DFT results

Q: What does MS2 give for TaCl4 (#12)?
A: The enthalpy of formation is -1.4 eV atom⁻¹.
In experiments on it, the formation enthalpy is -705 kJ/mol (monoclinic, 298 K).

Q: What does r²SCAN give for BaTiSi3O9 (#188)?
A: The enthalpy of formation is -3.2 eV atom⁻¹.